Relaxed structures from a DFT study of these cases:
- dicarbonyl(cyclopentadienyl)cobalt adsorbed on a full inhibitor layer of acetic acid (bound by AcOH + OH* → C2H3O2* + H2O; 3.4 per nm²) on amorphous SiO2 with 4.1 OH per nm²
- the reaction [C2H3O2]* + CoCp(CO)2 → [C2H3O2]Co(C5H5)(CO)* + CO (CoCp(CO)2 = dicarbonyl(cyclopentadienyl)cobalt) at a full inhibitor layer of acetic acid (bound by AcOH + OH* → C2H3O2* + H2O; 3.4 per nm²) on amorphous SiO2 with 4.1 OH per nm²
- the reaction CoCp(CO)2 → Co(C5H5)(CO)* + CO (CoCp(CO)2 = dicarbonyl(cyclopentadienyl)cobalt) at a full inhibitor layer of acetic acid (bound by AcOH + OH* → C2H3O2* + H2O; 3.4 per nm²) on amorphous SiO2 with 4.1 OH per nm²
- the reaction O-H* + CoCp(CO)2 → O-Co(CO)2* + CpH (CoCp(CO)2 = dicarbonyl(cyclopentadienyl)cobalt) at a full inhibitor layer of acetic acid (bound by AcOH + OH* → C2H3O2* + H2O; 3.4 per nm²) on amorphous SiO2 with 4.1 OH per nm²
- dicarbonyl(cyclopentadienyl)cobalt adsorbed on a full inhibitor layer of acetic acid (bound by AcOH + OH* → C2H3O2* + H2O; 3.4 per nm²), less one molecule per cell, on amorphous SiO2 with 4.1 OH per nm²
- the reaction [C2H3O2]* + CoCp(CO)2 → [C2H3O2]Co(C5H5)(CO)* + CO (CoCp(CO)2 = dicarbonyl(cyclopentadienyl)cobalt) at a full inhibitor layer of acetic acid (bound by AcOH + OH* → C2H3O2* + H2O; 3.4 per nm²), less one molecule per cell, on amorphous SiO2 with 4.1 OH per nm²
- the reaction O-H* + CoCp(CO)2 → O-Co(CO)2* + CpH (CoCp(CO)2 = dicarbonyl(cyclopentadienyl)cobalt) at a full inhibitor layer of acetic acid (bound by AcOH + OH* → C2H3O2* + H2O; 3.4 per nm²), less one molecule per cell, on amorphous SiO2 with 4.1 OH per nm²
- the reaction CoCp(CO)2 → Co(C5H5)(CO)* + CO (CoCp(CO)2 = dicarbonyl(cyclopentadienyl)cobalt) at a full inhibitor layer of acetic acid (bound by AcOH + OH* → C2H3O2* + H2O; 3.4 per nm²), less one molecule per cell, on amorphous SiO2 with 4.1 OH per nm²

They can include metastable forms and reference structures, such as a clean host or a free molecule. Learned potentials proposed many of the starting structures, and made any amorphous part.

A slab (C15CoH25O66Si29), relaxed in r2SCAN+rVV10 with the first 34 atoms held:
136
Lattice="12.0481 0 0 -0.1842 12.0409 0 0 0 27.5" pbc="T T F"
H 6.495 8.504 6
H 1.397 2.37 6.221
H 5.891 4.253 6.189
H 11.44 11.547 6.235
O 0.269 11.591 6.618
O 0.771 2.226 6.933
O 8.161 3.645 7.092
H 10.633 4.226 7.212
Si 6.606 3.958 7.436
Si 6.571 8.685 7.449
Si 0.771 0.764 7.654
O 7.192 10.182 7.743
H 2.94 4.14 7.884
Si 9.444 3.98 8.027
O 5.941 2.668 8.148
O 7.549 7.546 8.092
O 5.076 8.57 8.086
O 2.237 0.405 8.21
O 6.488 5.182 8.481
O 9.145 0.083 8.704
O 11.695 0.874 8.784
O 9.067 5.368 8.81
O 3.884 10.753 8.875
O 9.703 2.679 8.951
Si 7.654 6.183 8.968
Si 7.948 10.878 9
Si 3.326 0.06 9.347
Si 10.2 1.178 9.301
Si 4.285 9.267 9.312
O 8.806 9.659 9.647
O 2.968 8.441 9.835
O 6.863 11.426 10.101
O 5.329 9.28 10.562
O 2.308 11.819 10.685
Si 2.997 4.301 9.33
O 2.989 5.895 9.475
O 4.47 1.167 9.663
Si 5.351 2.525 9.658
O 4.369 3.753 9.984
O 1.791 3.585 10.144
O 7.302 6.471 10.515
Si 2.841 7.026 10.59
O 6.529 2.662 10.776
O 10.335 1.096 10.905
Si 9.208 9.48 11.214
O 1.416 6.787 11.327
O 10.699 10.001 11.471
O 11.741 3.27 11.572
O 4.137 7.036 11.584
Si 1.31 3.314 11.672
O 9.003 7.971 11.742
Si 7.114 11.485 11.71
O 9.047 3.176 11.753
Si 10.457 2.361 11.926
Si 4.967 8.408 11.919
Si 7.6 2.471 11.971
Si 7.658 7.09 11.957
Si 2.013 0.298 12.133
O 7.893 0.889 12.06
O 8.214 10.39 12.092
O 1.983 1.928 12.216
O 0.323 11.834 12.334
O 6.404 7.973 12.525
O 1.74 4.566 12.636
O 5.894 11.242 12.75
Si 1.212 6.101 12.799
Si 11.441 10.606 12.772
O 3.974 9.253 12.871
O 7.937 5.922 13.025
O 0.291 9.365 13.287
O 2.752 11.621 13.258
O 10.728 1.804 13.407
O 11.743 6.086 13.401
O 7.08 2.855 13.468
O 1.963 7.202 13.744
O 10.402 11.228 13.866
H 5.561 4.81 14.031
Si 3.358 10.286 13.96
H 5.157 6.488 14.339
Si 1.156 8.492 14.342
Si 5.912 11.356 14.389
Si 10.276 0.678 14.47
O 9.256 4.265 14.54
Si 8.543 5.709 14.505
O 6.135 0.862 14.804
O 8.708 0.997 14.755
Si 7.368 1.893 14.756
C 5.195 5.498 14.796
O 9.661 6.859 14.816
Si 11.243 6.564 14.884
O 2.274 9.514 14.897
O 4.553 10.716 14.941
O 7.178 10.463 14.952
H 4.201 5.207 15.127
H 9.516 3.89 15.404
O 0.05 7.871 15.362
O 1.528 4.984 15.692
O 7.422 5.895 15.676
H 2.163 2.409 15.77
H 9.486 9.669 15.774
O 11.104 0.761 15.851
C 6.13 5.528 15.961
O 11.421 5.446 16.085
O 7.276 2.76 16.152
C 7.616 10.562 16.244
H 1.175 11.908 16.163
C 2.685 1.66 16.346
H 10.791 1.386 16.516
C 0.593 4.974 16.457
H 8.313 8.579 16.48
C 8.709 9.595 16.536
C 2.267 0.3 16.552
O 9.375 2.972 16.912
O 7.138 11.354 17.017
C 3.873 1.849 17.075
C 8.185 2.856 17.145
O 5.83 5.301 17.098
H 4.428 2.772 17.163
C 3.051 11.677 17.361
H 9.116 9.783 17.525
C 4.208 0.598 17.711
H 3.031 10.643 17.662
C 0.601 4.503 17.867
H 11.77 3.887 18.06
H 1.513 3.956 18.085
H 5.067 0.42 18.339
Co 2.35 1.227 18.37
C 7.575 2.832 18.495
H 6.821 3.62 18.549
H 0.524 5.38 18.515
H 7.067 1.875 18.626
C 0.677 1.193 18.709
O 11.587 1.194 18.909
H 8.336 2.964 19.257
C 2.766 1.864 19.909
O 3.043 2.292 20.941

A slab (C15CoH25O66Si29), relaxed in r2SCAN+rVV10 with the first 34 atoms held:
136
Lattice="12.0481 0 0 -0.1842 12.0409 0 0 0 27.5" pbc="T T F"
H 6.495 8.504 6
H 1.397 2.37 6.221
H 5.891 4.253 6.189
H 11.44 11.547 6.235
O 0.269 11.591 6.618
O 0.771 2.226 6.933
O 8.161 3.645 7.092
H 10.633 4.226 7.212
Si 6.606 3.958 7.436
Si 6.571 8.685 7.449
Si 0.771 0.764 7.654
O 7.192 10.182 7.743
H 2.94 4.14 7.884
Si 9.444 3.98 8.027
O 5.941 2.668 8.148
O 7.549 7.546 8.092
O 5.076 8.57 8.086
O 2.237 0.405 8.21
O 6.488 5.182 8.481
O 9.145 0.083 8.704
O 11.695 0.874 8.784
O 9.067 5.368 8.81
O 3.884 10.753 8.875
O 9.703 2.679 8.951
Si 7.654 6.183 8.968
Si 7.948 10.878 9
Si 3.326 0.06 9.347
Si 10.2 1.178 9.301
Si 4.285 9.267 9.312
O 8.806 9.659 9.647
O 2.968 8.441 9.835
O 6.863 11.426 10.101
O 5.329 9.28 10.562
O 2.308 11.819 10.685
Si 2.999 4.298 9.328
O 2.998 5.893 9.469
O 4.47 1.165 9.663
Si 5.351 2.524 9.656
O 4.368 3.749 9.987
O 1.791 3.577 10.135
O 7.311 6.466 10.516
Si 2.844 7.024 10.582
O 6.537 2.666 10.762
O 10.336 1.1 10.907
Si 9.204 9.493 11.218
O 1.408 6.781 11.3
O 10.687 10.025 11.496
O 11.742 3.272 11.573
O 4.134 7.035 11.584
Si 1.313 3.309 11.664
O 9.012 7.981 11.739
Si 7.105 11.494 11.71
O 9.046 3.183 11.761
Si 10.456 2.365 11.926
Si 4.97 8.403 11.924
Si 7.595 2.479 11.966
Si 7.673 7.093 11.951
Si 2.013 0.288 12.138
O 7.891 0.897 12.058
O 8.199 10.393 12.093
O 1.978 1.921 12.215
O 0.326 11.821 12.359
O 6.409 7.954 12.519
O 1.75 4.569 12.616
O 5.874 11.265 12.738
Si 1.214 6.102 12.774
Si 11.418 10.618 12.809
O 3.983 9.252 12.877
O 7.989 5.928 13.015
O 2.753 11.612 13.26
O 10.725 1.823 13.415
O 7.047 2.883 13.447
O 11.747 6.07 13.383
O 0.217 9.359 13.363
O 1.954 7.222 13.705
H 5.353 5.219 13.88
O 10.382 11.267 13.895
Si 3.36 10.276 13.969
Si 1.145 8.482 14.36
Si 5.896 11.374 14.379
Si 10.231 0.716 14.481
Si 8.535 5.708 14.514
O 9.175 4.227 14.609
O 8.665 1.05 14.744
Si 7.321 1.937 14.748
O 6.102 0.886 14.789
H 4.076 6.107 14.768
C 5.031 5.597 14.854
Si 11.286 6.503 14.891
O 9.701 6.792 14.879
O 2.266 9.508 14.895
O 7.188 10.502 14.909
O 4.545 10.734 14.947
H 9.614 3.971 15.433
C 6.07 6.512 15.407
O 0.089 7.796 15.4
H 4.932 4.727 15.508
O 1.601 4.99 15.553
O 7.304 5.898 15.564
O 5.913 7.648 15.747
H 9.44 9.611 15.737
O 10.991 0.852 15.904
H 3.188 1.917 16.033
O 11.473 5.275 15.995
O 7.146 2.805 16.142
C 0.637 4.694 16.216
C 7.584 10.537 16.214
H 8.224 8.553 16.434
H 1.129 0.25 16.547
H 10.515 1.421 16.526
C 8.661 9.552 16.498
C 3.214 1.034 16.654
H 0.343 2.713 16.834
C 2.14 0.155 16.916
O 9.204 2.869 17.05
O 7.086 11.299 17.006
C 8.003 3.034 17.151
C 0.601 3.672 17.294
C 4.335 0.556 17.397
H 5.316 1 17.418
H 9.069 9.721 17.49
H 1.587 3.557 17.738
C 2.433 11.142 17.78
H 11.894 3.896 18.042
H 6.885 4.524 18.134
C 3.789 11.378 18.057
H 1.835 10.324 18.152
C 7.32 3.549 18.369
Co 2.812 0.961 18.702
H 6.496 2.893 18.651
H 4.442 10.778 18.669
H 8.028 3.646 19.186
C 1.324 1.188 19.525
C 3.679 2.032 19.716
O 0.315 1.362 20.053
O 4.28 2.765 20.372

A slab (C15CoH25O66Si29), relaxed in r2SCAN+rVV10 with the first 34 atoms held:
136
Lattice="12.0481 0 0 -0.1842 12.0409 0 0 0 27.5" pbc="T T F"
H 6.495 8.504 6
H 1.397 2.37 6.221
H 5.891 4.253 6.189
H 11.44 11.547 6.235
O 0.269 11.591 6.618
O 0.771 2.226 6.933
O 8.161 3.645 7.092
H 10.633 4.226 7.212
Si 6.606 3.958 7.436
Si 6.571 8.685 7.449
Si 0.771 0.764 7.654
O 7.192 10.182 7.743
H 2.94 4.14 7.884
Si 9.444 3.98 8.027
O 5.941 2.668 8.148
O 7.549 7.546 8.092
O 5.076 8.57 8.086
O 2.237 0.405 8.21
O 6.488 5.182 8.481
O 9.145 0.083 8.704
O 11.695 0.874 8.784
O 9.067 5.368 8.81
O 3.884 10.753 8.875
O 9.703 2.679 8.951
Si 7.654 6.183 8.968
Si 7.948 10.878 9
Si 3.326 0.06 9.347
Si 10.2 1.178 9.301
Si 4.285 9.267 9.312
O 8.806 9.659 9.647
O 2.968 8.441 9.835
O 6.863 11.426 10.101
O 5.329 9.28 10.562
O 2.308 11.819 10.685
Si 2.993 4.301 9.33
O 2.974 5.894 9.481
O 4.469 1.168 9.665
Si 5.349 2.528 9.658
O 4.367 3.756 9.981
O 1.791 3.575 10.141
O 7.304 6.474 10.511
Si 2.839 7.028 10.594
O 6.53 2.674 10.772
O 10.328 1.094 10.906
Si 9.214 9.49 11.213
O 1.413 6.797 11.337
O 10.705 10.008 11.48
O 11.738 3.267 11.564
O 4.138 7.036 11.582
Si 1.308 3.311 11.668
O 9.01 7.982 11.735
Si 7.115 11.491 11.708
O 9.046 3.181 11.765
Si 10.454 2.361 11.923
Si 7.673 7.09 11.948
Si 4.976 8.4 11.923
Si 7.591 2.486 11.974
Si 2.015 0.294 12.135
O 7.874 0.901 12.062
O 8.225 10.407 12.091
O 1.977 1.924 12.218
O 0.33 11.822 12.35
O 6.416 7.962 12.522
O 1.731 4.566 12.629
O 5.894 11.228 12.745
Si 1.209 6.101 12.804
Si 11.437 10.604 12.79
O 3.985 9.249 12.88
O 8.016 5.914 12.988
O 0.26 9.354 13.33
O 2.759 11.618 13.258
O 10.731 1.815 13.408
O 11.741 6.08 13.416
O 7.073 2.881 13.469
O 1.956 7.2 13.755
O 10.399 11.241 13.879
Si 3.359 10.28 13.963
Si 1.153 8.484 14.365
Si 5.905 11.363 14.378
Si 10.265 0.693 14.469
Si 8.517 5.758 14.507
O 8.693 1.009 14.737
Si 7.359 1.916 14.749
O 9.114 4.273 14.698
O 6.128 0.873 14.77
Si 11.255 6.546 14.908
O 9.671 6.859 14.853
O 2.273 9.513 14.902
O 4.55 10.726 14.948
O 7.175 10.481 14.961
O 7.157 6.098 15.399
O 0.068 7.842 15.401
H 9.467 4.039 15.571
O 1.5 4.877 15.658
H 9.548 9.815 15.821
O 11.058 0.799 15.872
H 2.641 1.928 15.887
O 11.401 5.373 16.063
O 7.227 2.721 16.187
C 7.622 10.598 16.241
C 0.53 4.761 16.365
H 8.397 8.626 16.371
H 10.667 1.437 16.486
C 8.735 9.651 16.531
C 2.92 1.13 16.56
C 7.099 5.874 16.73
H 1.027 0.005 16.845
H 5.024 5.448 16.811
H 5.072 1.562 16.984
O 9.305 2.716 17.035
H 5.418 7.138 17.035
O 7.147 11.393 17.016
C 2.078 0.118 17.063
C 4.209 0.939 17.153
C 8.105 2.696 17.216
C 5.737 6.125 17.287
O 8.066 5.501 17.353
C 0.45 3.999 17.641
H 9.084 9.784 17.55
H 1.232 3.244 17.688
H 11.509 3.563 17.775
C 2.677 11.315 17.934
C 3.997 11.804 17.965
H 5.733 5.979 18.363
C 7.444 2.623 18.543
H 0.604 4.705 18.462
H 2.301 10.46 18.474
H 4.831 11.392 18.509
Co 2.853 1.228 18.648
H 6.578 3.282 18.58
H 7.086 1.597 18.674
C 3.578 2.633 19.296
H 8.151 2.868 19.329
O 4.074 3.594 19.7
C 1.572 1.212 19.792
O 0.705 1.218 20.549

A slab (C8H20O64Si29), relaxed in r2SCAN+rVV10 with the first 34 atoms held:
121
Lattice="12.0481 0 0 -0.1842 12.0409 0 0 0 27.5" pbc="T T F"
H 6.495 8.504 6
H 1.397 2.37 6.221
H 5.891 4.253 6.189
H 11.44 11.547 6.235
O 0.269 11.591 6.618
O 0.771 2.226 6.933
O 8.161 3.645 7.092
H 10.633 4.226 7.212
Si 6.606 3.958 7.436
Si 6.571 8.685 7.449
Si 0.771 0.764 7.654
O 7.192 10.182 7.743
H 2.94 4.14 7.884
Si 9.444 3.98 8.027
O 5.941 2.668 8.148
O 7.549 7.546 8.092
O 5.076 8.57 8.086
O 2.237 0.405 8.21
O 6.488 5.182 8.481
O 9.145 0.083 8.704
O 11.695 0.874 8.784
O 9.067 5.368 8.81
O 3.884 10.753 8.875
O 9.703 2.679 8.951
Si 7.654 6.183 8.968
Si 7.948 10.878 9
Si 3.326 0.06 9.347
Si 10.2 1.178 9.301
Si 4.285 9.267 9.312
O 8.806 9.659 9.647
O 2.968 8.441 9.835
O 6.863 11.426 10.101
O 5.329 9.28 10.562
O 2.308 11.819 10.685
Si 2.996 4.299 9.328
O 2.987 5.893 9.476
O 4.471 1.165 9.665
Si 5.35 2.526 9.657
O 4.366 3.751 9.984
O 1.788 3.574 10.132
O 7.308 6.469 10.513
Si 2.841 7.027 10.587
O 6.533 2.668 10.768
O 10.335 1.1 10.907
Si 9.208 9.491 11.213
O 1.409 6.793 11.316
O 10.696 10.015 11.48
O 11.739 3.274 11.567
O 4.134 7.038 11.583
Si 1.309 3.311 11.661
O 9.016 7.98 11.734
Si 7.111 11.493 11.712
O 9.045 3.184 11.766
Si 10.455 2.366 11.926
Si 7.682 7.085 11.948
Si 4.981 8.396 11.923
Si 7.594 2.481 11.971
Si 2.013 0.293 12.133
O 7.891 0.899 12.053
O 8.205 10.393 12.093
O 1.973 1.923 12.21
O 0.33 11.818 12.355
O 6.42 7.949 12.521
O 1.743 4.57 12.612
Si 1.215 6.103 12.786
Si 11.426 10.608 12.793
O 5.891 11.262 12.759
O 4.008 9.251 12.891
O 8.042 5.913 12.988
O 2.76 11.615 13.252
O 10.728 1.823 13.413
O 11.748 6.073 13.403
O 0.23 9.353 13.35
O 7.059 2.871 13.461
O 1.958 7.216 13.722
O 10.379 11.249 13.867
Si 3.362 10.282 13.96
Si 1.15 8.482 14.36
Si 5.894 11.383 14.396
Si 10.254 0.699 14.469
Si 8.541 5.734 14.503
O 8.682 1.018 14.736
O 9.135 4.248 14.679
O 6.116 0.887 14.816
Si 7.348 1.925 14.755
Si 11.284 6.515 14.907
O 9.699 6.82 14.883
O 2.271 9.514 14.892
O 7.159 10.488 14.967
O 4.534 10.748 14.959
O 7.177 6.075 15.388
O 0.09 7.811 15.406
H 9.481 3.991 15.549
O 1.578 4.936 15.568
H 9.552 9.812 15.772
O 11.047 0.786 15.872
O 11.465 5.308 16.031
O 7.246 2.763 16.174
C 7.637 10.593 16.238
C 0.617 4.716 16.262
H 8.408 8.614 16.317
H 10.65 1.408 16.495
C 8.75 9.635 16.491
C 7.093 5.895 16.721
H 5.007 5.521 16.762
O 9.313 2.739 17.047
H 5.435 7.205 16.955
O 7.187 11.382 17.032
C 8.109 2.712 17.208
C 5.725 6.192 17.239
H 1.402 3.108 17.412
O 8.038 5.527 17.379
C 0.591 3.83 17.463
H 9.117 9.746 17.506
H 11.674 3.341 17.571
H 0.735 4.46 18.345
H 5.697 6.078 18.318
C 7.429 2.599 18.524
H 7.086 1.564 18.619
H 6.553 3.243 18.551
H 8.116 2.838 19.329

A slab (C8H20O64Si29), relaxed in r2SCAN+rVV10 with the first 34 atoms held:
121
Lattice="12.0481 0 0 -0.1842 12.0409 0 0 0 27.5" pbc="T T F"
H 6.495 8.504 6
H 1.397 2.37 6.221
H 5.891 4.253 6.189
H 11.44 11.547 6.235
O 0.269 11.591 6.618
O 0.771 2.226 6.933
O 8.161 3.645 7.092
H 10.633 4.226 7.212
Si 6.606 3.958 7.436
Si 6.571 8.685 7.449
Si 0.771 0.764 7.654
O 7.192 10.182 7.743
H 2.94 4.14 7.884
Si 9.444 3.98 8.027
O 5.941 2.668 8.148
O 7.549 7.546 8.092
O 5.076 8.57 8.086
O 2.237 0.405 8.21
O 6.488 5.182 8.481
O 9.145 0.083 8.704
O 11.695 0.874 8.784
O 9.067 5.368 8.81
O 3.884 10.753 8.875
O 9.703 2.679 8.951
Si 7.654 6.183 8.968
Si 7.948 10.878 9
Si 3.326 0.06 9.347
Si 10.2 1.178 9.301
Si 4.285 9.267 9.312
O 8.806 9.659 9.647
O 2.968 8.441 9.835
O 6.863 11.426 10.101
O 5.329 9.28 10.562
O 2.308 11.819 10.685
Si 2.998 4.298 9.328
O 2.996 5.892 9.473
O 4.471 1.165 9.661
Si 5.351 2.524 9.656
O 4.368 3.75 9.986
O 1.789 3.573 10.127
O 7.314 6.461 10.521
Si 2.842 7.025 10.585
O 6.537 2.663 10.761
O 10.339 1.1 10.905
Si 9.204 9.483 11.216
O 1.41 6.786 11.308
O 10.69 10.008 11.486
O 11.741 3.279 11.569
O 4.134 7.04 11.585
Si 1.312 3.312 11.659
O 9.008 7.973 11.743
Si 7.108 11.489 11.712
O 9.049 3.18 11.755
Si 10.46 2.366 11.925
Si 4.971 8.407 11.921
Si 7.6 2.473 11.961
Si 7.669 7.085 11.962
Si 2.006 0.292 12.133
O 7.896 0.893 12.051
O 8.199 10.385 12.093
O 1.972 1.922 12.207
O 0.322 11.816 12.345
O 6.408 7.962 12.522
O 1.761 4.57 12.604
Si 1.225 6.101 12.783
Si 11.423 10.606 12.796
O 5.885 11.264 12.755
O 3.998 9.257 12.889
O 7.97 5.933 13.044
O 0.237 9.355 13.344
O 2.751 11.617 13.254
O 10.735 1.813 13.408
O 7.052 2.867 13.445
O 11.759 6.068 13.391
O 1.969 7.225 13.708
O 10.38 11.247 13.874
Si 3.355 10.287 13.966
H 5.623 4.819 14.05
H 5.137 6.486 14.303
Si 1.154 8.483 14.356
Si 5.894 11.38 14.394
Si 10.251 0.698 14.469
Si 8.556 5.703 14.529
O 9.216 4.231 14.567
O 8.681 1.031 14.726
Si 7.341 1.922 14.745
O 6.111 0.887 14.809
C 5.215 5.511 14.789
Si 11.296 6.504 14.897
O 9.714 6.801 14.873
O 2.269 9.516 14.895
O 7.154 10.48 14.954
O 4.531 10.753 14.957
H 4.228 5.19 15.114
H 9.513 3.882 15.427
O 0.095 7.806 15.395
O 1.602 4.965 15.48
O 7.433 5.935 15.689
H 9.454 9.58 15.724
O 11.029 0.804 15.88
O 11.506 5.302 16.025
C 6.123 5.63 15.969
O 7.227 2.808 16.129
C 0.674 4.729 16.215
C 7.649 10.58 16.226
H 8.226 8.551 16.432
H 10.608 1.413 16.501
C 8.683 9.541 16.495
O 9.296 2.902 16.985
O 7.266 11.424 16.995
O 5.791 5.527 17.115
C 8.09 2.886 17.159
H 11.928 3.119 17.351
H 1.661 3.312 17.447
C 0.706 3.828 17.4
H 9.115 9.693 17.48
H 0.557 4.425 18.302
H 6.73 3.842 18.442
C 7.411 2.988 18.472
H 6.805 2.091 18.62
H 8.141 3.094 19.269

A slab (C8H20O64Si29), relaxed in r2SCAN+rVV10 with the first 34 atoms held:
121
Lattice="12.0481 0 0 -0.1842 12.0409 0 0 0 27.5" pbc="T T F"
H 6.495 8.504 6
H 1.397 2.37 6.221
H 5.891 4.253 6.189
H 11.44 11.547 6.235
O 0.269 11.591 6.618
O 0.771 2.226 6.933
O 8.161 3.645 7.092
H 10.633 4.226 7.212
Si 6.606 3.958 7.436
Si 6.571 8.685 7.449
Si 0.771 0.764 7.654
O 7.192 10.182 7.743
H 2.94 4.14 7.884
Si 9.444 3.98 8.027
O 5.941 2.668 8.148
O 7.549 7.546 8.092
O 5.076 8.57 8.086
O 2.237 0.405 8.21
O 6.488 5.182 8.481
O 9.145 0.083 8.704
O 11.695 0.874 8.784
O 9.067 5.368 8.81
O 3.884 10.753 8.875
O 9.703 2.679 8.951
Si 7.654 6.183 8.968
Si 7.948 10.878 9
Si 3.326 0.06 9.347
Si 10.2 1.178 9.301
Si 4.285 9.267 9.312
O 8.806 9.659 9.647
O 2.968 8.441 9.835
O 6.863 11.426 10.101
O 5.329 9.28 10.562
O 2.308 11.819 10.685
Si 3 4.298 9.326
O 3.007 5.893 9.468
O 4.472 1.163 9.662
Si 5.351 2.522 9.655
O 4.367 3.747 9.988
O 1.789 3.578 10.127
O 7.316 6.459 10.523
Si 2.845 7.023 10.58
O 6.539 2.662 10.758
O 10.339 1.102 10.906
Si 9.201 9.485 11.218
O 1.411 6.778 11.296
O 10.685 10.015 11.494
O 11.741 3.28 11.569
O 4.134 7.039 11.585
Si 1.313 3.313 11.658
O 9.008 7.974 11.743
Si 7.106 11.491 11.712
O 9.047 3.181 11.758
Si 10.46 2.369 11.924
Si 4.971 8.406 11.92
Si 7.598 2.474 11.96
Si 7.671 7.085 11.963
Si 2.006 0.291 12.133
O 7.897 0.893 12.051
O 8.194 10.384 12.094
O 1.97 1.921 12.207
O 0.324 11.814 12.354
O 6.408 7.961 12.522
O 1.763 4.569 12.605
Si 1.228 6.102 12.774
Si 11.416 10.61 12.806
O 5.881 11.268 12.752
O 4 9.256 12.89
O 7.974 5.937 13.048
O 2.752 11.617 13.254
O 10.735 1.82 13.409
O 7.043 2.868 13.44
O 11.762 6.065 13.382
O 0.217 9.355 13.365
O 1.967 7.234 13.692
O 10.375 11.259 13.884
Si 3.355 10.285 13.965
H 5.611 4.8 14.079
H 5.18 6.487 14.275
Si 1.15 8.48 14.359
Si 5.89 11.384 14.392
Si 10.244 0.711 14.473
Si 8.557 5.7 14.533
O 9.198 4.218 14.572
O 8.674 1.043 14.728
Si 7.33 1.93 14.743
O 6.105 0.889 14.81
C 5.221 5.527 14.793
Si 11.308 6.486 14.895
O 9.726 6.784 14.883
O 2.266 9.514 14.893
O 7.151 10.485 14.95
O 4.529 10.751 14.957
H 4.223 5.246 15.119
H 9.504 3.88 15.433
O 0.106 7.784 15.402
O 1.634 5 15.48
O 7.438 5.94 15.695
H 9.431 9.548 15.701
O 11.017 0.831 15.887
O 11.518 5.25 15.988
C 6.125 5.651 15.974
O 7.207 2.814 16.127
C 0.686 4.667 16.15
C 7.65 10.581 16.22
H 10.586 1.434 16.507
H 8.203 8.549 16.45
C 8.675 9.534 16.486
H 0.541 2.637 16.659
O 9.271 2.909 16.998
O 7.275 11.426 16.992
O 5.79 5.56 17.12
C 8.063 2.893 17.163
C 0.695 3.588 17.177
H 9.128 9.694 17.459
H 1.672 3.552 17.652
H 11.946 3.716 17.904
H 6.734 3.884 18.449
C 7.376 3 18.471
H 6.73 2.13 18.602
H 8.101 3.067 19.275

A slab (C15CoH25O66Si29), relaxed in r2SCAN+rVV10 with the first 34 atoms held:
136
Lattice="12.0481 0 0 -0.1842 12.0409 0 0 0 27.5" pbc="T T F"
H 6.495 8.504 6
H 1.397 2.37 6.221
H 5.891 4.253 6.189
H 11.44 11.547 6.235
O 0.269 11.591 6.618
O 0.771 2.226 6.933
O 8.161 3.645 7.092
H 10.633 4.226 7.212
Si 6.606 3.958 7.436
Si 6.571 8.685 7.449
Si 0.771 0.764 7.654
O 7.192 10.182 7.743
H 2.94 4.14 7.884
Si 9.444 3.98 8.027
O 5.941 2.668 8.148
O 7.549 7.546 8.092
O 5.076 8.57 8.086
O 2.237 0.405 8.21
O 6.488 5.182 8.481
O 9.145 0.083 8.704
O 11.695 0.874 8.784
O 9.067 5.368 8.81
O 3.884 10.753 8.875
O 9.703 2.679 8.951
Si 7.654 6.183 8.968
Si 7.948 10.878 9
Si 3.326 0.06 9.347
Si 10.2 1.178 9.301
Si 4.285 9.267 9.312
O 8.806 9.659 9.647
O 2.968 8.441 9.835
O 6.863 11.426 10.101
O 5.329 9.28 10.562
O 2.308 11.819 10.685
Si 3.008 4.306 9.332
O 3.018 5.902 9.473
O 4.472 1.164 9.664
Si 5.359 2.52 9.662
O 4.375 3.746 9.988
O 1.796 3.622 10.165
O 7.308 6.465 10.519
Si 2.846 7.026 10.589
O 6.537 2.652 10.781
O 10.341 1.093 10.902
Si 9.211 9.473 11.207
O 1.416 6.773 11.316
O 10.708 9.995 11.42
O 11.747 3.266 11.585
O 4.13 7.047 11.599
Si 1.311 3.33 11.686
O 9.016 7.962 11.74
Si 7.12 11.48 11.712
O 9.062 3.17 11.752
Si 10.468 2.343 11.945
Si 4.978 8.409 11.921
Si 7.619 2.463 11.972
Si 7.672 7.081 11.96
Si 2.003 0.315 12.121
O 7.908 0.88 12.061
O 8.199 10.364 12.085
O 2.001 1.946 12.219
O 0.308 11.872 12.31
O 6.412 7.962 12.524
O 1.732 4.577 12.674
Si 11.424 10.63 12.723
Si 1.21 6.12 12.8
O 5.899 11.256 12.762
O 4.005 9.268 12.887
O 7.955 5.918 13.036
O 0.334 9.414 13.211
O 2.746 11.643 13.251
O 10.735 1.79 13.418
O 11.754 6.093 13.434
O 7.115 2.851 13.473
O 1.954 7.241 13.73
O 10.333 11.206 13.768
Si 3.367 10.311 13.946
H 5.549 4.729 14.142
H 5.23 6.445 14.302
Si 1.155 8.551 14.298
Si 5.916 11.38 14.4
Si 10.337 0.644 14.51
Si 8.563 5.713 14.517
O 9.313 4.292 14.593
O 6.17 0.878 14.829
O 8.749 0.998 14.792
Si 7.422 1.897 14.766
C 5.219 5.498 14.844
O 9.662 6.886 14.82
Si 11.246 6.631 14.892
O 2.273 9.557 14.886
O 7.162 10.459 14.967
O 4.528 10.787 14.952
H 0.766 2.184 15.065
H 4.214 5.286 15.199
O 0.02 7.978 15.31
H 9.488 3.916 15.486
H 2.161 3.068 15.72
O 7.449 5.913 15.693
H 2.537 0.297 15.753
O 11.189 0.668 15.799
H 9.561 9.854 15.768
C 1.41 2.293 15.936
C 6.16 5.571 16.002
O 7.285 2.806 16.128
O 1.705 5.463 16.069
O 11.517 5.622 16.176
C 7.618 10.561 16.249
C 2.017 0.991 16.396
H 8.466 8.62 16.351
C 8.775 9.656 16.498
C 0.712 5.575 16.738
O 9.28 3.23 17.054
O 7.112 11.305 17.051
C 0.623 2.569 17.196
C 8.108 2.942 17.187
O 5.868 5.395 17.151
H 11.835 3.248 17.265
Co 0.23 0.541 17.391
H 9.14 9.797 17.512
C 0.271 10.843 17.592
C 2.164 1 17.804
O 0.476 9.733 17.765
C 0.674 5.728 18.223
C 1.287 2.001 18.312
H 2.79 0.342 18.389
H 0.555 6.795 18.43
C 10.901 0.614 18.5
H 7.064 1.696 18.515
C 7.415 2.73 18.482
H 6.544 3.386 18.518
H 11.862 5.216 18.65
H 1.608 5.384 18.66
O 10.007 0.698 19.202
H 8.087 2.929 19.311
H 1.118 2.226 19.355
